Crystal	System	Theory	Remark	Result
Si vacancy near the interface in a HfO$_{2}$/SiO$_{2}$/Si(110) stack	0.6 Å into the Si from interface 4, the lower (110) face of Si against SiO2, at a site bonded to 1 O + 3 Si	HSE06	one site in one model; this method missed its lab check	isotropic 29Si hyperfine splitting constant of the atom bearing the most spin density, in the -1 charge state -546.2 MHz
boron substituting for silicon with added hydrogen close to the interface between Si$_{3}$N$_{4}$ and Si(001)	9.3 Å into the Si from interface 1	HSE06	one site in one model; this method missed its lab check	isotropic 29Si hyperfine splitting constant of the atom bearing the most spin density, in the -1 charge state -168.1 MHz
N vacancy near the interface of SiO2 on Si3N4 (model 2)	2.2 Å into the amorphous Si3N4 from interface 2, at a site bonded to 3 Si	HSE06	one site in one model; this method missed its lab check	isotropic 29Si hyperfine splitting constant of the atom bearing the most spin density, in the +2 charge state -209.0 MHz
a Ge vacancy near the interface of SiO2 on Si0.75Ge0.25(110) strained to Si	4.6 Å into the Si0.75Ge0.25 from interface 2, at a site bonded to 4 Si	HSE06	one site in one model; the defect moves or rebonds away from this site; this method missed its lab check	isotropic 29Si hyperfine splitting constant of the atom bearing the most spin density, in the +1 charge state -215.1 MHz
N vacancy with 2 H atoms added near the interface between Si$_{2}$N$_{2}$O and Si(001)	0.2 Å into the Si from interface 1	HSE06	one site in one model; this method missed its lab check	isotropic 29Si hyperfine splitting constant of the atom bearing the most spin density, in the 0 charge state -187.7 MHz
interstitial oxygen near the interface between SiO$_{2}$ and Si(111)	0.6 Å into the Si from interface 1, bonded to 2 Si at charge 0, bonded to 2 Si at charge -2	HSE06	one site in one model; its rebonding leaves an atom further out short of a bond; this method missed its lab check	isotropic 29Si hyperfine splitting constant of the atom bearing the most spin density, in the -1 charge state -196.3 MHz
O vacancy with Mg in place of Hf beside it near the interface of monoclinic HfO2(001) on amorphous SiO2	0.2 Å into the monoclinic HfO2 from interface 1	HSE06	one site in one model; this method missed its lab check	isotropic 29Si hyperfine splitting constant of the atom bearing the most spin density, in the -1 charge state -1166.2 MHz
an O vacancy near the interface of nitrided SiO2 on 4H-SiC(11-20)	3.4 Å into the amorphous SiO2 from interface 1, at a site bonded to 2 Si	HSE06	one site in one model; this method missed its lab check	isotropic 29Si hyperfine splitting constant of the atom bearing the most spin density, in the +1 charge state -374.8 MHz
nitrogen substituting for silicon with added hydrogen close to the interface between Si$_{4}$O$_{5}$N$_{2}$ and Si(001)	2.1 Å into the Si from interface 1	HSE06	one site in one model; the defect moves or rebonds away from this site; its rebonding leaves an atom further out short of a bond; its depth differs with its charge; this method missed its lab check	isotropic 29Si hyperfine splitting constant of the atom bearing the most spin density, in the -1 charge state -446.6 MHz
Zn on Si's site near the interface of pseudomorphic Si0.75Ge0.25 on Si(001)	2.0 Å into the Si from interface 1, at a site bonded to 4 Si	HSE06	one site in one model; a charge may be bound only by the small cell; this method missed its lab check	isotropic 29Si hyperfine splitting constant of the atom bearing the most spin density, in the +1 charge state -81.1 MHz